When the reaction Hf(NEtMe)4 → C12H31HfN4* + H* (by C-H scission; Hf(NEtMe)4 = tetrakis(ethylmethylamido)hafnium) on clean Ru(0001) surface (1.01 nm² periodic slab model) is calculated with rev-vdW-DF2//r2SCAN+rVV10 (remark: not checked against measurements), the reaction energy from the separated reactants to the adsorbed products is -3.60 eV.
We ran rev-vdW-DF2 on the step from cyclo[CCCHCH(O)CHCH]* and O* (initial state) to cyclo[CCCCHCH(O)CH]* and OH* (final state) on the Mo(110) facet (remark: not checked against measurements) and found that its energy of reaction with all species adsorbed separately is 1.38 eV.